DFT results

According to r²SCAN, Cr$_{3}$Fe [No. 166] has an elastic modulus C$_{12}$ of 148.6 GPa, an elastic modulus C$_{13}$ of 154.2 GPa, an elastic modulus C$_{33}$ of 421.3 GPa, an elastic modulus C$_{44}$ of 112.7 GPa, a highest spin moment of any atom of 2.466 Bohr magnetons and a Poisson's ratio from the Hill-averaged bulk and shear moduli of 0.284.

At the GGA-PBEsol level, MnIrCoAl [F-43m] shows an elastic modulus C$_{12}$ of 189.2 GPa, an elastic modulus C$_{44}$ of 151.8 GPa, a highest spin moment of any atom of 2.894 Bohr magnetons, a Poisson's ratio from the Hill-averaged bulk and shear moduli of 0.300, a longitudinal wave speed c$_{L}$ in a polycrystal of 5.787 km/s and a transverse sound velocity v$_{t}$ of the polycrystalline aggregate of 3.092 km/s.

At the GGA-PBEsol level, Mn2IrAl [F-43m] (remark: doubtful) shows an elastic modulus C$_{12}$ of 160.1 GPa, an elastic modulus C$_{44}$ of 157.9 GPa, a highest spin moment of any atom of 2.853 Bohr magnetons, a Poisson's ratio from the Hill-averaged bulk and shear moduli of 0.266, a longitudinal wave speed c$_{L}$ in a polycrystal of 5.768 km/s and a transverse sound velocity v$_{t}$ of the polycrystalline aggregate of 3.258 km/s.

According to GGA-PBEsol, Fe$_{2}$NiGa [No. 139] has an elastic modulus C$_{12}$ of 216.8 GPa, an elastic modulus C$_{13}$ of 138.9 GPa, an elastic modulus C$_{33}$ of 265.9 GPa, an elastic modulus C$_{44}$ of 107.2 GPa, a highest spin moment of any atom of 2.187 Bohr magnetons and a Poisson's ratio from the Hill-averaged bulk and shear moduli of 0.370.